DFT results

ωB97M-V/SMD//B3LYP-D4 gives the wet-etch step in which H3PO4 in water breaks the Si-O bond of the SiO2 cluster model Si(OH)3-OSi(OH)3 (1 extra explicit H2O, 1 M etchant, associative mechanism) (remark: this method missed its lab check) a gas-phase electronic contribution to ΔG‡ at 25 °C of 170.6 kJ/mol, a continuum solvation term of the activation Gibbs energy ΔG‡ at 25 °C of -88.7 kJ/mol, a ZPE part of the Gibbs barrier (25 °C) of -6.9 kJ/mol, a thermal enthalpy correction to ΔG‡ (excluding ZPE) at 25 °C of -1.8 kJ/mol and a −TΔS contribution to ΔG‡ at 25 °C of 3.4 kJ/mol. ωB97M-V/SMD//B3LYP-D4 predicts that the cleavage of the Hf–O bond by aqueous HF2⁻ in the Hf(OH)3-OHf(OH)3 cluster model of HfO2 (3 added explicit waters, c(etchant) = 1 mol/L, via initial addition of the new group to the metal) (remark: this method missed its lab check; the metal has fewer neighbors than in many solids, so may react far more easily than its film; the metal may hold too few waters; ωB97M-V's barriers on metals are below measured ones; forms with a further bridge, which can be much lower, were left out) has a gas-phase electronic contribution to ΔG‡ at 25 °C of 43.4 kJ/mol, a continuum solvation term of the activation Gibbs energy ΔG‡ at 25 °C of 20.8 kJ/mol, a ZPE part of the Gibbs barrier (25 °C) of -1.6 kJ/mol, a thermal enthalpy correction to ΔG‡ (excluding ZPE) at 25 °C of 0.4 kJ/mol and a −TΔS contribution to ΔG‡ at 25 °C of -2.3 kJ/mol. ωB97M-V/SMD//B3LYP-D4 predicts that the aqueous cleavage of the In-O bond of In(OH)2(H2O)-OGa(OH)2(H2O) (a cluster model of an oxide of In, Ga, Zn or Sn, such as IGZO or ITO) by oxalic acid (3 added explicit waters, c(etchant) = 1 mol/L, via initial addition of the new group to the metal) (remark: this method missed its lab check; the metal has fewer neighbors than in many solids, so may react far more easily than its film; the metal may hold too few waters; ωB97M-V's barriers on metals are below measured ones; forms with a further bridge, which can be much lower, were left out) has a gas-phase electronic contribution to ΔG‡ at 25 °C of 75.9 kJ/mol, a continuum solvation term of the activation Gibbs energy ΔG‡ at 25 °C of -18.7 kJ/mol, a ZPE part of the Gibbs barrier (25 °C) of -1.2 kJ/mol and a −TΔS contribution to ΔG‡ at 25 °C of 7.6 kJ/mol. ωB97M-V/SMD//B3LYP-D4 predicts that HF-induced Si–C bond scission in Si(OH)3–CH3 (low-k OSG cluster model) in water (1 M etchant, 2 more waters treated explicitly, associative channel) (remark: this method missed its lab check) has a gas-phase electronic contribution to ΔG‡ at 25 °C of 58.1 kJ/mol, a continuum solvation term of the activation Gibbs energy ΔG‡ at 25 °C of 48.5 kJ/mol, a ZPE part of the Gibbs barrier (25 °C) of 6.9 kJ/mol, a thermal enthalpy correction to ΔG‡ (excluding ZPE) at 25 °C of -4.7 kJ/mol and a −TΔS contribution to ΔG‡ at 25 °C of 58.9 kJ/mol. ωB97M-V/SMD//B3LYP-D4 gives the wet-etch step in which HBr in water breaks the Al-N bond of the AlN cluster model Al(OH)2(H2O)-NH2 (via initial addition of the incoming ligand to the metal, 1 M etchant as a preformed complex, 3 added explicit waters) (remark: this method missed its lab check; the metal has fewer neighbors than in many solids, so may react far more easily than its film; the metal may hold too few waters; ωB97M-V's barriers on metals are below measured ones) a gas-phase electronic contribution to ΔG‡ at 25 °C of 47.3 kJ/mol, a continuum solvation term of the activation Gibbs energy ΔG‡ at 25 °C of 26.5 kJ/mol, a ZPE part of the Gibbs barrier (25 °C) of -12.3 kJ/mol, a thermal enthalpy correction to ΔG‡ (excluding ZPE) at 25 °C of 4.7 kJ/mol and a −TΔS contribution to ΔG‡ at 25 °C of -10.3 kJ/mol. ωB97M-V/SMD//B3LYP-D4 gives the aqueous cleavage of the Zn-O bond of Zn(OH)(H2O)2-OZn(OH)(H2O)2 (a cluster model of an oxide of In, Ga, Zn or Sn, such as IGZO or ITO) by HF with H3O⁺ (3 further explicit waters, etchant at 1 mol/L, its parts already together, a path on which the metal first binds the new group) (remark: this method missed its lab check; the metal has fewer neighbors than in many solids, so may react far more easily than its film; the metal may hold too few waters; ωB97M-V's barriers on metals are below measured ones; forms with a further bridge, which can be much lower, were left out) a gas-phase electronic contribution to ΔG‡ at 25 °C of 27.5 kJ/mol, a continuum solvation term of the activation Gibbs energy ΔG‡ at 25 °C of 10.0 kJ/mol, a ZPE part of the Gibbs barrier (25 °C) of -3.1 kJ/mol, a thermal enthalpy correction to ΔG‡ (excluding ZPE) at 25 °C of -0.3 kJ/mol and a −TΔS contribution to ΔG‡ at 25 °C of -0.3 kJ/mol. ωB97M-V/SMD//B3LYP-D4 gives oxidation by aqueous HO2⁻ of the Ge–Ge bond in germanium modeled as a GeH2(GeH3)–GeH3 cluster (single-step oxidation in 1 M etchant, 2 extra water molecules treated explicitly) (remark: this method missed its lab check; ωB97M-V's barriers for Ge and SiGe are far above those from measured etch rates) a gas-phase electronic contribution to ΔG‡ at 25 °C of -26.6 kJ/mol, a continuum solvation term of the activation Gibbs energy ΔG‡ at 25 °C of 94.2 kJ/mol, a ZPE part of the Gibbs barrier (25 °C) of 3.2 kJ/mol, a thermal enthalpy correction to ΔG‡ (excluding ZPE) at 25 °C of 1.0 kJ/mol and a −TΔS contribution to ΔG‡ at 25 °C of 50.1 kJ/mol. ωB97M-V/SMD//B3LYP-D4 gives the cleavage of the Al–O bond by aqueous OH⁻ in the AlF2(H2O)-OAl(OH)2(H2O) cluster model of Al2O3 (reactants plus 3 explicit H2O, etchant conc. 1 M, hydrolysis route) (remark: this method missed its lab check; the metal has fewer neighbors than in many solids, so may react far more easily than its film; the metal may hold too few waters; ωB97M-V's barriers on metals are below measured ones; forms with a further bridge, which can be much lower, were left out) a gas-phase electronic contribution to ΔG‡ at 25 °C of -3.0 kJ/mol, a continuum solvation term of the activation Gibbs energy ΔG‡ at 25 °C of 37.7 kJ/mol, a ZPE part of the Gibbs barrier (25 °C) of -7.7 kJ/mol, a thermal enthalpy correction to ΔG‡ (excluding ZPE) at 25 °C of 0.7 kJ/mol and a −TΔS contribution to ΔG‡ at 25 °C of -4.3 kJ/mol.